Computed values

a 2-atom Pt cluster on hydroxylated monoclinic HfO2(-111), with 2.3 terminal OH and 2.3 bridging OH per nm² (lowest-energy isomer identified, without surface reaction) was studied in DFT (PBEsol) (remark: the same calculation in r2SCAN+rVV10 missed its lab check; rests on an intact structure that is metastable against reacting with the surface; the program warned about an electronic state), where its binding energy per atom against free atoms (positive if bound) equals 3.68 eV. A complex of Cl at the O position and a Cu vacancy in cuprite Cu2O (net charge 0 e) was studied in DFT (r2SCAN) (remark: such values missed their lab check), where its initial-state O 1s binding-energy shift from the perfect crystal (one atom 2.3 Å from the defect's centre) equals -1.18 eV and its initial-state O 1s binding-energy shift from the perfect crystal (mean over 2 atoms 3.4 Å from the defect's centre) equals 0.03 eV. Within PBEsol on HSE06 geometries, a complex of Ti at the Hf position and the H interstitial in HfZrO4 (No. 7) (polar orthorhombic phase, Hf and Zr in alternate (001) planes, charge -3, spin 1, about C1 symmetry, nucleus: Hf with 7 O at 2.06 to 2.23 Å, 3.47 Å from the atom with the most spin) (remark: hardly checked against measurements for such a metal; the isotropic part lacks core polarization) is found to have an isotropic ¹⁷⁷Hf hyperfine coupling a of 8.04 MHz and an axial ¹⁷⁷Hf hyperfine coupling b (A∥ = a + 2b) of -0.23 MHz. Within hybrid DFT (HSE06), Ti on Al's site next to interstitial H in wurtzite AlN (P63mc) (charge -2, spin 1, about Cs symmetry, nucleus: Ti with 1 H at 1.76 Å and 4 N at 2.11 to 2.19 Å, part of the defect and with the most spin) is found to have a net spin on the atom (in its Voronoi cell) of 1.512 electrons, a net s spin on the atom (in its PAW sphere) of 0.011 electrons, a net p spin on the atom (in its PAW sphere) of 0.014 electrons and a net d spin on the atom (in its PAW sphere) of 1.431 electrons. Within PBEsol ΔSCF on r2SCAN geometries, Cl on Te's site next to P on Te's site in zinc-blende CdTe (F-43m) (charge 0, atom: Cd with 1 P at 2.47 Å and 2 Te at 2.83 Å, 2.5 Å from the defect) (remark: such values missed their lab check, which had only other elements) is found to have a core-level Cd 3d binding-energy shift (relative to the perfect crystal) of 0.06 eV. An ordered monolayer of the alcohol C10H5F17O (R-OH → RO* + H*, R = 1H,1H,2H,2H-perfluorodecyl, H* on a surface anion) on bare tetragonal SrTiO3(001), SrO-ended was studied in BEEF-vdW on rev-vdW-DF2 geometries (remark: not checked against measurements; a small difference, which magnifies errors), where its reaction energy per added molecule (on going from 1.65 to 2.20 per nm², negative if favourable) equals -1.4 eV and its reaction energy per added molecule (on going from 2.20 to 3.30 per nm², negative if favourable) equals -1.8 eV. a single Co adatom on the Cu(111) surface whose outermost layer is one-quarter Pb was studied in RPBE (remark: not checked against measurements; the added element's arrangement is assumed), where its hopping diffusion barrier in the easiest direction equals 0.563 eV and its barrier for exchange with a surface atom equals 0.864 eV. Within DFT (PBEsol), the band of the symmetric C-H stretch of CH3 bonded to N (2 modes per cell) at the reacting site before the step O-Hf(C5H5)(NMe2)(OH)* + H2O → O-Hf(C5H5)(OH)2* + HNMe2 (earlier: HfCp(NMe2)3 binds at O-H and loses NMe2 as HNMe2, then H2O replaces the grafted group's NMe2 with OH, releasing HNMe2) on (101)-oriented alpha-cristobalite SiO2 with 4.9 Q3 Si-OH surface sites per nm² (computational cell 1.6 nm² in area) (remark: such values missed their lab check in r2SCAN+rVV10) is found to have a harmonic wavenumber (intensity-weighted mean) of 2874 cm-1. Within hybrid DFT (HSE06), Li on Ga's site next to Zn on Ga's site in wurtzite GaN (P63mc) (net spin 1 μB at charge 0 and 2 μB at charge -1, in a metastable form at charge -1) (remark: such values missed their lab check) is found to have a relaxation energy (charge 0, from the geometry of charge -1) of 0.99 eV, a Huang Rhys factor (charge 0, from the geometry of charge -1) of 35, an effective phonon energy (charge 0, along the 0/-1 configuration coordinate) of 26 meV, an effective phonon energy (charge -1, along the 0/-1 configuration coordinate) of 28 meV and an emission width at 0 K (hole capture at charge -1) of 0.43 eV. Within RPBE, the perfect bcc lattice of molybdenum (uniaxial tensile strain perpendicular to (332) at 0 K, no Poisson contraction or shear, minimal cell precluding slip, positive in tension) is found to have a normal stress (at 33.75% strain) of 40.7 GPa, a normal stress (at 34.5% strain) of 40.7 GPa, a normal stress (at 36% strain) of 40.5 GPa, a normal stress (at 39% strain) of 40.0 GPa and a normal stress (at 42% strain) of 39.6 GPa. Within binary-encounter-Bethe (BEB) theory on G0W0 levels//ωB97X-D3(BJ), gaseous InCl(NH2) (name: amidochloroindium) (remark: not checked against measurements) is found to have a total electron-impact ionization cross section at 70 eV of 10.9 Å², a total electron-impact ionization cross section at 100 eV of 10.6 Å², a total electron-impact ionization cross section at 200 eV of 8.51 Å², a total electron-impact ionization cross section at 500 eV of 5.12 Å² and a total electron-impact ionization cross section at 1000 eV of 3.15 Å². the N2H4* + I* → NH2NH* + HI* step on the (100) surface of HfN with mixed Hf/N termination was studied in harmonic transition-state theory on optB88-vdW//rev-vdW-DF2 (remark: the same calculation in rev-vdW-DF2 missed its lab check on barriers; freeing the products takes more than this barrier; a lower minimum lies just before the saddle; probably too high; no saddle, and the path may rise further; a reactant or product has no intact minimum), where its log10 of the forward rate constant in s⁻¹ (200 °C, per site at unit coverages) equals -1.5, its log10 of the forward rate constant in s⁻¹ (300 °C, per site at unit coverages) equals 1.2 and its log10 of the forward rate constant in s⁻¹ (400 °C, per site at unit coverages) equals 3.2.